Q: What does EAM (force field) give for the orthorhombic Cu3Ni(110) surface (space group Pmmm, orthorhombic) (4.1 Å film)?
A: The surface energy per unit area is 2.26 J/m2.

Task: estimate the SevenNet-l3i5+D3(BJ) (machine-learned potential) result for the monoclinic Al2GaP3(010) surface (space group Cc, monoclinic) (17.5 Å film).
Answer: surface energy per unit area 1.08 J/m2

Q: What does PBE give for the rhombohedral CoMnSb2V2(11-20) surface (space group R3m, rhombohedral) (4.1 Å film) (remark: doubtful)?
A: The surface energy per unit area is 1.59 J/m2.

Task: estimate the BLYP result for the (10-10) surface of wurtzite CuCl (space group P63mc) (9.9 Å film) (remark: doubtful: it includes the strain energy of another functional's geometry).
Answer: surface energy per unit area -0.03 J/m2

Task: estimate the PET-OMat-S (machine-learned potential) result for the trigonal NTa2(10-10) surface (space group P-3m1, trigonal) (13.4 Å film).
Answer: surface energy per unit area 2.69 J/m2

Q: What does PBE+D3(BJ) give for the tetragonal Cu2Sb2Sr(100) surface (space group P4/nmm, tetragonal) (11.5 Å film) (remark: doubtful: it includes the strain energy of another functional's geometry)?
A: The surface energy per unit area is 0.92 J/m2.

Task: estimate the PBE result for the WC-type NTa(11-20) surface (8.8 Å film) (remark: doubtful: it includes the strain energy of another functional's geometry).
Answer: surface energy per unit area 3.40 J/m2

Q: What does r²SCAN give for the tetragonal NRuW(100) surface (space group P4/nmm, tetragonal) (7.0 Å film)?
A: The surface energy per unit area is 2.81 J/m2.

Task: estimate the PBEsol result for the rhombohedral B2NP(11-20) surface (space group R3m, rhombohedral) (8.7 Å film).
Answer: surface energy per unit area 0.63 J/m2

Task: estimate the SevenNet-l3i5 (machine-learned potential) result for the tetragonal O6Sr2TiZr(100) surface (space group I4/m, tetragonal) (11.2 Å film).
Answer: surface energy per unit area 0.92 J/m2

Task: estimate the PBEsol result for the NiAs-type CuSn(11-20) surface (6.2 Å film).
Answer: surface energy per unit area 1.02 J/m2

Q: What does PBEsol give for the rhombohedral NiPt(11-20) surface (space group R-3m, rhombohedral) (4.0 Å film)?
A: The surface energy per unit area is 2.43 J/m2.

Task: estimate the PBE result for the (100) surface of SrCaTi2O6 (space group I-42m) (10.8 Å film) (remark: doubtful: it includes the strain energy of another functional's geometry).
Answer: surface energy per unit area 0.85 J/m2

Q: What does SCC-DFTB (tight binding) give for the 3C-Ag(111) surface (16.8 Å film)?
A: The surface energy per unit area is 1.06 J/m2.
Experimentally, Ag (Fm-3m) has a mean surface energy of 1.13 J/m².

Task: estimate the PBE result for the (11-20) surface of HfZrC2 (space group R-3m) (5.0 Å film).
Answer: surface energy per unit area 3.49 J/m2

Task: estimate the revPBE result for the rhombohedral GeLi2O6W(11-20) surface (space group R-3, rhombohedral) (10.1 Å film) (remark: doubtful: it includes the strain energy of another functional's geometry).
Answer: surface energy per unit area 0.70 J/m2

Q: What does PBEsol give for the wurtzite MgSe(11-20) surface (8.4 Å film)?
A: The surface energy per unit area is 0.46 J/m2.

Task: estimate the CHGNet 0.3.0 (machine-learned potential) result for the orthorhombic Cu2O3Sr(100) surface (space group Cmmm, orthorhombic) (4.0 Å film).
Answer: surface energy per unit area 0.66 J/m2

Q: What does PET-MAD-S 1.6 (machine-learned potential) give for the monoclinic TiW2(100) surface (space group C2/m, monoclinic) (3.9 Å film)?
A: The surface energy per unit area is 3.24 J/m2.

Q: What does PBEsol give for the hexagonal Cu2La(11-20) surface (space group P6/mmm, hexagonal) (8.5 Å film)?
A: The surface energy per unit area is 1.31 J/m2.

Q: What does optB88-vdW give for the hexagonal NW(10-10) surface (space group P63mc, hexagonal) (7.5 Å film) (remark: doubtful: it includes the strain energy of another functional's geometry)?
A: The surface energy per unit area is 1.57 J/m2.

Task: estimate the revPBE result for the (100) surface of TiSi (space group Cmmm) (9.0 Å film) (remark: doubtful: it includes the strain energy of another functional's geometry).
Answer: surface energy per unit area 1.27 J/m2

Q: What does SevenNet-l3i5 (machine-learned potential) give for the (100) surface of AlGa2PAs2 (space group Imm2) (6.0 Å film)?
A: The surface energy per unit area is 0.70 J/m2.

Q: What does PET-OMAD-S (machine-learned potential) give for the monoclinic Al3AsBi3In(010) surface (space group Cm, monoclinic) (4.4 Å film)?
A: The surface energy per unit area is 0.39 J/m2.

Q: What does PET-MAD-S 1.6 (machine-learned potential) give for the rhombohedral SSeSn2(11-20) surface (space group R-3m, rhombohedral) (8.4 Å film)?
A: The surface energy per unit area is 0.12 J/m2.

Q: What does r²SCAN give for the orthorhombic CoGe2RuV2(100) surface (space group Pmn21, orthorhombic) (9.4 Å film)?
A: The surface energy per unit area is 1.86 J/m2.

Q: What does PBEsol give for the tetragonal BaClH(100) surface (space group P4/nmm, tetragonal) (10.9 Å film)?
A: The surface energy per unit area is 0.49 J/m2.

Q: What does r²SCAN give for the (11-20) surface of NiCu2Al (space group R-3m) (6.5 Å film) (remark: doubtful: it includes the strain energy of another functional's geometry)?
A: The surface energy per unit area is 1.51 J/m2.

Task: estimate the r²SCAN result for the tetragonal BLaNNi(100) surface (space group P4/nmm, tetragonal) (5.6 Å film) (remark: doubtful: it includes the strain energy of another functional's geometry).
Answer: surface energy per unit area 1.70 J/m2

Task: estimate the PBEsol result for the alpha-Gd(0001) surface (8.5 Å film).
Answer: surface energy per unit area 1.00 J/m2

Task: estimate the r²SCAN result for the cubic LiPd2Sb(110) surface (space group Fm-3m, cubic) (11.3 Å film) (remark: doubtful: it includes the strain energy of another functional's geometry).
Answer: surface energy per unit area 0.78 J/m2

Q: What does PBE give for the (001) surface of rutile GeO2 (space group P42/mnm) (5.8 Å film) (remark: doubtful: it includes the strain energy of another functional's geometry)?
A: The surface energy per unit area is 0.81 J/m2.